[r²SCAN] orthorhombic SnAg2MgTe3Se [Ama2]: relative energy taking the Cm atomic ordering with 50% unlike-species pairs as zero = 4.370 meV/atom
[MACE-MPA-0+D3(BJ) (machine-learned potential)] triclinic ordered InTe0.25Se0.25S0.5 [P1], Cm ordering, 60% unlike pairs: relative energy taking the Cm atomic ordering with 50% unlike-species pairs as zero = 3.276 meV/atom
[HSE] Sn4SeS3 [Pm] (remark: doubtful: it includes the strain energy of another functional's geometry): relative energy taking the Cm atomic ordering with 50% unlike-species pairs as zero = 0.087 meV/atom
[BEEF-vdW] Cu2ZnGeTe3Se [Cm], P1 order with 50% unlike pairs (remark: doubtful: it includes the strain energy of another functional's geometry): relative energy taking the Cm atomic ordering with 50% unlike-species pairs as zero = -0.072 meV/atom
[GGA-PBEsol] monoclinic Si2GeC3 [Cm], Cm ordering, 33% unlike pairs: relative energy taking the Cm atomic ordering with 50% unlike-species pairs as zero = 6.094 meV/atom
[WC] Li2PbGeS3Se [Cc] (remark: doubtful: it includes the strain energy of another functional's geometry): relative energy taking the Cm atomic ordering with 50% unlike-species pairs as zero = 2.712 meV/atom
[HSE06+D3(BJ)] monoclinic ordered SnS0.5Se1.5 [C2/m], C2/m ordering, 39% unlike pairs (remark: doubtful: it includes the strain energy of another functional's geometry): relative energy taking the Cm atomic ordering with 50% unlike-species pairs as zero = -0.655 meV/atom
[GGA-PBEsol] monoclinic ordered Ga0.375Al0.625As [Cm], Cm ordering, 58% unlike pairs: relative energy taking the Cm atomic ordering with 50% unlike-species pairs as zero = 0.492 meV/atom
[SCAN] Li3AsSSe3 [Amm2], Cm order with 42% unlike pairs (remark: doubtful: it includes the strain energy of another functional's geometry): relative energy taking the Cm atomic ordering with 50% unlike-species pairs as zero = 164.0 meV/atom